a-Al₂O₃ (7.2 OH/nm²), reaction MoCl5 → MoCl4* + Cl* at a full inhibitor layer of trichloro(propyl)silane (bound by Si(nPr)Cl3 + H* → SiC3H7Cl2* + HCl; 2.7 per nm²), 1.11 nm² surface unit cell by HSE06-D3(BJ)//r2SCAN+rVV10 (remark: not checked against measurements; from a constrained structure, not a true saddle; one patch of a glass that a learned potential made; the slab has a lower form) -> TS energy relative to separated reactants 0.65 eV, activation energy from the adsorbed state 1.69 eV, transition-state destabilization by the inhibitor (positive if raised), inhibited minus uninhibited surface at their respective best sites 2.61 eV
methylated amorphous SiO₂ with 2.8 Si-CH₃/nm² and 1.4 OH/nm² (model of SiOCH), reaction O-H* + Ru(EtCp)2 → O-Ru(EtCp)* + EtCpH (Ru(EtCp)2 = bis(ethylcyclopentadienyl)ruthenium) at a full inhibitor layer of 1,3-diisopropylimidazol-2-ylidene (bound by IiPr + H* → C9H17N2*; 0.7 per nm²), 1.45 nm² surface unit cell by HSE06-D3(BJ)//r2SCAN+rVV10 (remark: not checked against measurements; one patch of a glass that a learned potential made; the slab may have a lower form) -> TS energy relative to separated reactants 2.23 eV, activation energy from the adsorbed state 3.13 eV, transition-state destabilization by the inhibitor (positive if raised), inhibited minus uninhibited surface at their respective best sites 0.99 eV, reaction energy from the separated reactants to the adsorbed products 1.56 eV, overall reaction energy, separated reactants to separated products 2.75 eV
amorphous Si₃N₄, surface groups: 4.3 NH₂/nm² + 4.3 NH/nm², reaction [CHO2]* + Hf(NMe2)4 → NMe2* + [CHO2]Hf(NMe2)3 (Hf(NMe2)4 = tetrakis(dimethylamido)hafnium) at a full inhibitor layer of HCOOH (bound by HCOOH + NH2* → CHO2* + NH3; 4.3 per nm²), less one molecule per cell,, 1.16 nm² surface unit cell by rev-vdW-DF2//r2SCAN+rVV10 (remark: not checked against measurements; an unconfirmed saddle; its edge-sharing tetrahedra may be unusually reactive; one patch of a glass that a learned potential made; the slab has a lower form) -> TS energy relative to separated reactants 0.12 eV, activation energy from the adsorbed state 1.06 eV
clean W(110), reaction [C5H14NSi]* + HfCp2Cl2 → Cl* + [C5H14NSi]Hf(C5H5)2Cl* (HfCp2Cl2 = dichlorobis(cyclopentadienyl)hafnium) at a full inhibitor layer of (dimethylamino)trimethylsilane (bound by SiMe3(NMe2) → SiC5H14N* + ½ H2; 2.0 per nm²), 1.48 nm² surface unit cell by r2SCAN+rVV10 (remark: not checked against measurements; the top may be a constrained point on the way into the layer) -> TS energy relative to separated reactants 0.82 eV, activation energy from the adsorbed state 1.39 eV
bare Ru(0001), reaction [C4H7O2]* + HfCl4 → Cl* + [C4H7O2]HfCl3* at a full inhibitor layer of butanoic acid (bound by nPrCOOH → C4H7O2* + ½ H2; 6.3 per nm²), 1.57 nm² cell by r2SCAN+rVV10 (remark: not checked against measurements; from a constrained structure, not a true saddle) -> TS energy relative to separated reactants 3.61 eV, activation energy from the adsorbed state 3.96 eV
clean Cu(111), reaction HfCp(NMe2)3 → C11H22HfN3* + H* (by C-H scission; HfCp(NMe2)3 = (cyclopentadienyl)tris(dimethylamido)hafnium) at a full inhibitor layer of CF3COOH (bound by CF3COOH → C2O2F3* + ½ H2; 6.1 per nm²), 1.48 nm² surface unit cell by rev-vdW-DF2//r2SCAN+rVV10 (remark: not checked against measurements; a higher saddle may lie on the way; a surface atom is drawn up, over an unknown barrier; an unconfirmed saddle; the inhibitors move aside, over an unknown barrier) -> TS energy relative to separated reactants 1.73 eV, transition-state destabilization by the inhibitor (positive if raised), inhibited minus uninhibited surface at their respective best sites 2.07 eV